Calculated properties

At the DFT (PBEsol) level, B3 V2 in Cmcm (+1% equibiaxial strain in (001)) shows a lowest optical phonon at the zone centre (negative if imaginary) of 190.8 cm⁻¹. At the DFT (PBEsol) level, C1 Cd1 N2 in R-3m (+1% equibiaxial strain in (0001)) shows an energy relative to the unstrained cell of 1.049 meV/atom and a mean in-plane stress, positive in tension of 1.275 GPa. According to PET-OMAD-S (machine-learned potential), BeHgZnS3 in Imm2 (-1.5% biaxial strain in the (100) plane) has an energy relative to the unstrained cell of 3.746 meV/atom and a mean in-plane stress, positive in tension of -2.084 GPa. At the Stillinger-Weber (force field) level, Cd2 Se3 Zn1 in Imm2 shows a volume of 25.9 Å³ per atom. According to DFT (r2SCAN), ZnN6 in C2 (remark: doubtful) has an electron effective mass of 1.44 electron masses. At the hybrid DFT (HSE06) level, C1 N2 Nb1 Zr2 in Imm2 (using the HfZr2CN2 cell parameters) shows a density of states within about 0.2 eV of the Fermi level of 0.267 states/eV per atom. According to DFT (PBEsol), Ir1 Li1 Mg1 Sn1 in F-43m has a bulk modulus of 111 GPa. At the PBEsol+SOC level, Ga1 La1 Y1 Zn1 in F-43m (using the LaYGaAl cell parameters) shows a density of states within about 0.2 eV of the Fermi level of 0.901 states/eV per atom and a mean Fermi velocity of 2.627 10⁵ m/s. At the DFT (r2SCAN) level, Co1 Eu1 Mn1 P2 in I-4m2 (remark: doubtful: it relaxed to a cell whose proportions differ from the given one's by over 8%) shows a magnetic moment of 1.78 μB per atom. At the PET-OMat-S+D3(BJ) (machine-learned potential) level, Sr4Sb2O in I4mm (+2.4% biaxial strain in the (001) plane, other dimensions held) shows an energy relative to the unstrained cell of 11.17 meV/atom and a mean in-plane stress, positive in tension of 2.346 GPa. At the DFT (r2SCAN) level, Ge2 Sb2 Ti1 Zr1 in P4mm shows a phonon-limited resistivity at 300 K of 26.2 μΩ cm. According to OFR2, Co1 Cu1 Pt1 in Imm2 has a calculated band gap of 0.00 eV.